Task: estimate the HSE result for Sn4S7Se [R3m] (at 4.5 GPa).
Answer: theoretical Eg 1.62 eV

Q: What does GGA-PBEsol give for orthorhombic strontium bismuth oxide Sr2Bi2O7 [Imma] (ε_biax = -1% in the (010) plane)?
A: The E_strained − E_unstrained is 1.792 meV atom⁻¹ and the half-trace of the in-plane stress tensor (compression negative) is -1.921 GPa.